Simulation summary

Task: estimate the MEAM (force field) result for monoclinic Pd7Ti3 (space group C2/m).
Answer: average volume per atom 15.0 Å^3/atom

Task: estimate the PET-OMAD-S (machine-learned potential) result for monoclinic PdCs2Te2 (space group C2/m).
Answer: average volume per atom 37.1 Å^3/atom

Q: What does MACE-MPA-0+D3(BJ) (machine-learned potential) give for monoclinic Bi6Se2S4Te3 (space group Cm)?
A: The average volume per atom is 29.0 Å^3/atom.

Q: What does DFT (PBEsol) give for YAgZrS4 (space group Imma)?
A: The average volume per atom is 22.7 Å^3/atom.

Q: What does DFT (PBEsol) give for monoclinic SnAuPt4 (space group P21/m)?
A: The average volume per atom is 16.1 Å^3/atom.

Task: estimate the PET-OMat-S (machine-learned potential) result for trigonal thallium hexafluorogermanate (space group P-3m1).
Answer: average volume per atom 17.3 Å^3/atom

Task: estimate the r²SCAN+rVV10 result for orthorhombic molybdenum dioxydichloride (space group Pmc21).
Answer: average volume per atom 23.9 Å^3/atom

Task: estimate the PET-OMat-S (machine-learned potential) result for CdInGaSe2Te2 (space group C2).
Answer: average volume per atom 32.4 Å^3/atom

Q: What does DFT (PBEsol) give for tetragonal ZnAu2Y3 (space group P4/mmm)?
A: The average volume per atom is 22.2 Å^3/atom.

Task: estimate the r2SCAN meta-GGA result for tetragonal InCuAg2Se4 (space group I-42m).
Answer: average volume per atom 22.9 Å^3/atom

Task: estimate the SCAN result for WSiGe (space group P3212).
Answer: average volume per atom 14.0 Å^3/atom

Task: estimate the HSE06 hybrid DFT result for tetragonal RuBaAs (space group P4/nmm).
Answer: average volume per atom 28.9 Å^3/atom

Task: estimate the r²SCAN+D4 result for orthorhombic InLuO3 (space group Pnma).
Answer: average volume per atom 12.5 Å^3/atom

Task: estimate the r2SCAN meta-GGA result for monoclinic Mn2Pt3Co4 (space group C2/m) (remark: doubtful: it relaxed to a cell whose proportions differ from the given one's by over 8%).
Answer: average volume per atom 13.4 Å^3/atom

Q: What does DFT (PBEsol) give for tetragonal Bi2MgGa (space group P4/mmm)?
A: The average volume per atom is 25.6 Å^3/atom.

Q: What does r2SCAN meta-GGA give for tetragonal PtRh2Ru (space group P4mm)?
A: The average volume per atom is 14.1 Å^3/atom.